Computed values

r²SCAN run on Sr3Pd3Al2 [#62] finished: nearest-neighbour bond length d(Pd–Al) = 2.50 Å, nearest-neighbour bond length d(Sr–Pd) = 3.00 Å
r²SCAN run on MgSn2F6 [#14] finished: nearest-neighbour bond length d(Mg–F) = 1.97 Å, nearest-neighbour bond length d(Sn–F) = 2.07 Å
r2SCAN+rVV10 run on Ba2InGeSe5 [#36] finished: nearest-neighbour bond length d(Ge–Se) = 2.41 Å, nearest-neighbour bond length d(In–Se) = 2.56 Å, nearest-neighbour bond length d(Ba–Se) = 3.25 Å
r²SCAN run on TmScO2Se [P21/m] finished: nearest-neighbour bond length d(Sc–O) = 2.04 Å, nearest-neighbour bond length d(Tm–O) = 2.18 Å, nearest-neighbour bond length d(Sc–Se) = 2.75 Å
r²SCAN run on K2YbMoO4(PO4) [#73] finished: nearest-neighbour bond length d(P–O) = 1.53 Å, nearest-neighbour bond length d(Mo–O) = 1.75 Å, nearest-neighbour bond length d(Yb–O) = 2.25 Å, nearest-neighbour bond length d(K–O) = 2.69 Å
r2SCAN+rVV10 run on C7H14O6 [#5] finished: nearest-neighbour bond length d(H–O) = 0.98 Å, nearest-neighbour bond length d(C–H) = 1.09 Å, nearest-neighbour bond length d(C–O) = 1.41 Å
r²SCAN run on Hf3Nb2Ge3 [#193] finished: nearest-neighbour bond length d(Hf–Ge) = 2.70 Å, smallest niobium–niobium separation d_min = 2.70 Å
r²SCAN run on Ca2Rh3IrSb4 [#115] finished: nearest-neighbour bond length d(Rh–Sb) = 2.57 Å, nearest-neighbour bond length d(Ir–Sb) = 2.64 Å, nearest-neighbour bond length d(Ca–Sb) = 3.36 Å
r2SCAN+rVV10 run on Y3InSe6 [#36] finished: nearest-neighbour bond length d(In–Se) = 2.55 Å, nearest-neighbour bond length d(Y–Se) = 2.80 Å
r2SCAN+rVV10 run on C5H9N9O2S [#2] finished: nearest-neighbour bond length d(H–O) = 1.02 Å, nearest-neighbour bond length d(H–N) = 1.03 Å, nearest-neighbour bond length d(C–H) = 1.09 Å, nearest-neighbour bond length d(C–N) = 1.29 Å, smallest nitrogen–nitrogen separation d_min = 1.30 Å, nearest-neighbour bond length d(O–S) = 1.54 Å
r²SCAN run on KYAs2O7 [#5] finished: nearest-neighbour bond length d(As–O) = 1.66 Å, nearest-neighbour bond length d(Y–O) = 2.21 Å, nearest-neighbour bond length d(K–O) = 2.55 Å
r2SCAN+rVV10 run on C10H16N8O3 [#80] finished: nearest-neighbour bond length d(H–O) = 0.98 Å, nearest-neighbour bond length d(H–N) = 1.02 Å, nearest-neighbour bond length d(C–H) = 1.08 Å, nearest-neighbour bond length d(C–O) = 1.23 Å, nearest-neighbour bond length d(C–N) = 1.33 Å
r2SCAN+rVV10 run on RbBr2F [P4/mmm] finished: smallest bromine–bromine separation d_min = 2.36 Å, nearest-neighbour bond length d(Br–F) = 2.47 Å, nearest-neighbour bond length d(Rb–F) = 2.81 Å
r²SCAN run on PdAsO4 [#15] finished: nearest-neighbour bond length d(As–O) = 1.69 Å, nearest-neighbour bond length d(Pd–O) = 1.92 Å
r2SCAN+rVV10 run on Ba6Ag2Ga [Fmmm] finished: nearest-neighbour bond length d(Ba–Ga) = 3.45 Å, nearest-neighbour bond length d(Ba–Ag) = 3.46 Å
r²SCAN run on Ba2AmZrO6 [#123] finished: nearest-neighbour bond length d(Zr–O) = 2.09 Å, nearest-neighbour bond length d(Am–O) = 2.13 Å, nearest-neighbour bond length d(Ba–O) = 3.04 Å